First-principles data

When tetragonal BaSc2Ag3 [P4/mmm, No. 123] (on the lattice of BaY2Ag3) is calculated with r²SCAN+SOC, the calculated bandgap is 0.00 eV. We ran r²SCAN+rVV10 on rhombohedral Pb3Cd2S2Se3 [R3m, No. 160] and found that its calculated bandgap is 0.95 eV. When tetragonal BeZn2CdSe4 [P-42m, No. 111] is calculated with HSEsol, the calculated bandgap is 2.33 eV. When cubic MnRh2Ga [Fm-3m, No. 225] is calculated with BEEF-vdW, the calculated bandgap is 0.00 eV. When orthorhombic InGaO3 [Cmc21, No. 36] (+1.5% uniaxial strain along [100], other dimensions held) is calculated with rVV10, the calculated bandgap is 1.09 eV. As measured, unstrained InGaO3 (β-Ga2O3 type, C2/m) has a band gap of 3.3 eV (approximate). We ran evGW@r²SCAN on rhombohedral NaAgF6 [R-3, No. 148] (-1% uniaxial strain along [1-100]) and found that its calculated bandgap is 6.76 eV. We ran r²SCAN50 on cubic LiYRhSb [F-43m, No. 216] and found that its calculated bandgap is 2.32 eV. We ran r²SCAN+D3(BJ) on C2F6S [P21/m] and found that its calculated bandgap is 5.33 eV. We ran HSE06 on hexagonal KAgTe [P-62m, No. 189] (remark: doubtful) and found that its calculated bandgap is 0.30 eV. We ran MS-B86bl on orthorhombic TiVP [Pmmn, No. 59] and found that its calculated bandgap is 0.00 eV. We ran HSE06 on tetragonal AlVPd2 [P4/mmm, No. 123] and found that its calculated bandgap is 0.00 eV. When rhombohedral LiIBr2 [R-3m, No. 166] is calculated with rSCAN, the calculated bandgap is 0.96 eV. We ran HSE06 on Ag4Cu [I4/mmm] and found that its calculated bandgap is 0.00 eV. We ran PBEsol on orthorhombic Sc2S2Te [Immm, No. 71] (+4.5% biaxial strain in the (100) plane, other dimensions held) and found that its calculated bandgap is 0.59 eV. We ran HSE06 on tetragonal Ba2Sc2P2N [I4/mmm, No. 139] and found that its calculated bandgap is 0.00 eV. When NbRuAl2 [P4/mmm] is calculated with HSE06, the calculated bandgap is 0.00 eV.